Calculated properties

compound, case, theory, remark, result
gas-phase reaction ReCp(CO)2(PH3) → ReCp(CO)2 + PH3, -, r²SCAN-D4//PBE0-D3(BJ), not checked against measurements, bond dissociation enthalpy at 298 K 236.7 kJ/mol
"TiN (100), bare", "reaction [C5H4N]* + Ru(dmbd)(CO)3 → [C5H4N]Ru(dmbd)(CO)2* + CO (Ru(dmbd)(CO)3 = tricarbonyl(2,3-dimethylbutadiene)ruthenium) at a full inhibitor layer of pyridine (bound by pyridine → C5H4N* + ½ H2; 4.5 per nm²), surface cell area 1.78 nm²", optB88-vdW//r²SCAN+rVV10, "not checked against measurements; a structure isn't fully relaxed; from a constrained structure, not a true saddle", transition-state energy (relative to the separated reactants) 5.61 eV
Al(hfac)Cl2 adsorbed on Al-terminated θ-CuAl2(001), hfac: hexafluoroacetylacetonate, r²SCAN+rVV10//rev-vdW-DF2, the same calculation in rev-vdW-DF2 missed its lab check, "adsorption energy (negative if bound) -2.72 eV; formation energy (against Al(s), HCl(g), H2O(g), CH4(g), HF(g) and H2(g)) 3.65 eV"
gaseous Ru(CO)4(OH2), name: aquatetracarbonylruthenium, ωB97M-V//ωB97X-D3(BJ), -, change in the cation's energy on relaxing from the neutral's geometry -1.09 eV; change in the anion's energy on relaxing from the neutral's geometry (the anion is in loosely held pieces) -1.01 eV
amorphous Ta2N with one Ta atom replaced by Pt, site average, RPBE on r²SCAN geometries, not checked against measurements; a learned potential made the glass; some hops differ from the host atom's; only 1 site gave a value; sites were chosen for an easy hop of the host's atom, binding energy to a neighbouring Ta vacancy (positive if they attract) 0.34 eV; activation energy of the vacancy hop relative to Ta's own (barrier difference less binding) -0.55 eV
MoO2Cl2 over fluorinated β-Ga2O3(010) bearing F at 2.9 nm⁻² in terminal and 8.7 nm⁻² in bridging sites, "intact molecule, surface coverage 0.73 nm^-2", ωB97M-V//r²SCAN+rVV10, "not checked against measurements; the surface is metastable, as it has a lower form", adsorption energy (negative if bound) -1.62 eV
GaN (gallium nitride), "Fe on the Ga site paired with a N vacancy (Fe_Ga–V_N), charge +2, spin 2, about Cs symmetry, nucleus: Ga with 4 N at 1.94 to 1.97 Å, 3.03 Å from the atom with the most spin, mean of 2 alike", HSE, -, quadrupole coupling eQVzz/h of ⁶⁹Ga 6.06 MHz; field-gradient asymmetry η 0.78; net spin on the atom (in its Voronoi cell) 0.006 electrons; net s spin on the atom (in its PAW sphere) 0.002 electrons; net p spin on the atom (in its PAW sphere) 0.004 electrons; net d spin on the atom (in its PAW sphere) 0.003 electrons
amorphous SiO2 with 4.1 OH/nm², "reaction O-H* + HfCl4 → O-HfCl3* + HCl at a full inhibitor layer of acetic acid (bound by AcOH + OH* → C2H3O2* + H2O; 3.4 per nm²), A = 1.45 nm², P = 10 Pa", transition-state theory on HSE06-D3(BJ)//r²SCAN+rVV10, not checked against measurements; one patch of a glass that a learned potential made; the slab has a lower form; with estimated vibrations, "log10 of the net rate per site in s⁻¹, ignoring competing reactions (150 °C) -2.1; log10 of the net rate per site in s⁻¹, ignoring competing reactions (250 °C) 0.1; log10 of the net rate per site in s⁻¹, ignoring competing reactions (350 °C) 0.1"